Computed values

When BaHBrCl [Pm] is calculated with WC (remark: doubtful: it includes the strain energy of another functional's geometry), the enthalpy of formation is -1.86 eV per atom.
We ran PET-OMat-S (machine-learned potential) on Eu2ZnCu3Ga4 [Cm] and found that its enthalpy of formation is -0.37 eV per atom.
When ScPd6Ga2 [C2/m] is calculated with PET-OMat-S (machine-learned potential), the enthalpy of formation is -0.65 eV per atom.
We ran PBEsol on BaCu2P4 [Fddd] and found that its enthalpy of formation is -0.54 eV per atom.